DFT results

crystal	symmetry	case	functional	V/N [Å³/atom]
CuRh2Se4	Fd-3m	-1.5% biaxial strain in the (100) plane	PBEsol	19.0
HfWSi$_2$C$_4$	P3m1	ordered, space group P3m1, 40% unlike pairs	PET-OMAD-S (machine-learned potential)	12.3